First-principles data

At the MACE-MPA-0 (machine-learned potential) level, Sc5S2 in C2/c shows an atomic volume of 20 Å³/atom.
According to r²SCAN, Nb2MoW3Cr2N4 in I4mm has an atomic volume of 12 Å³/atom.
According to r²SCAN+rVV10, Zr2Ag2InSn3 in Fmmm, orthorhombic has an atomic volume of 21 Å³/atom.
At the r²SCAN+rVV10 level, Nb4NiInC2 in P-6m2, hexagonal shows an atomic volume of 14 Å³/atom.
At the PET-OMAD-S (machine-learned potential) level, Hf3ZrTi4As4 in Amm2, orthorhombic shows an atomic volume of 17 Å³/atom.
At the SevenNet-0 (machine-learned potential) level, Hf6CO2 in P-31m, trigonal shows an atomic volume of 16 Å³/atom.
At the PET-OMat-S (machine-learned potential) level, LaIrZn in P-6m2 shows an atomic volume of 22 Å³/atom.
At the r²SCAN level, Ni4Co3In3 in P2/m shows an atomic volume of 15 Å³/atom.
According to r²SCAN, Tl4C2SeS5 in C2 has an atomic volume of 26 Å³/atom.
At the r²SCAN level, CaLa5 in P4/mmm, tetragonal shows an atomic volume of 38 Å³/atom.
At the PET-OMAD-S (machine-learned potential) level, In3Ga2Te5 in I4/mmm shows an atomic volume of 27 Å³/atom.
According to PBEsol, Hf8AlGa3S2 in P1, triclinic has an atomic volume of 18 Å³/atom.
According to EAM (force field), Co2Pd2Ni in R3m, rhombohedral has an atomic volume of 13 Å³/atom.
According to r²SCAN-L, La2Cu3CdSn4 in P-4m2, tetragonal has an atomic volume of 23 Å³/atom.
At the r²SCAN+rVV10 level, Sc2NiGa in P4/mmm, tetragonal shows an atomic volume of 17 Å³/atom.
At the PBEsol level, Sr2ZnPBi in Cmc21 shows an atomic volume of 28 Å³/atom.
According to r²SCAN, BaAg2SnTe2SSe in P1, triclinic has an atomic volume of 31 Å³/atom.
According to rev-vdW-DF2, Hf2PtS6 in C2/m, monoclinic has an atomic volume of 21 Å³/atom.
According to SevenNet-0 (machine-learned potential), Ta5Nb4Pd in P4/mmm has an atomic volume of 18 Å³/atom.
According to MACE-MPA-0 (machine-learned potential), IrRuO4 in P21/c has an atomic volume of 10 Å³/atom.
According to PBEsol, Cd2Sc3Ag in P4/mmm, tetragonal has an atomic volume of 21 Å³/atom.
At the GFN1-xTB (tight binding) level, Mo3TeSSe4 in Cm, monoclinic (remark: doubtful: it relaxed to a cell whose proportions differ from the given one's by over 8%) shows an atomic volume of 20 Å³/atom.
At the rev-vdW-DF2 level, AuBi2F12 in P-1, triclinic (remark: doubtful: a reported test of magnetic order or of stability may not show what is said of it) shows an atomic volume of 14 Å³/atom.
According to PBEsol, InGa2N2As in Imm2 has an atomic volume of 16 Å³/atom.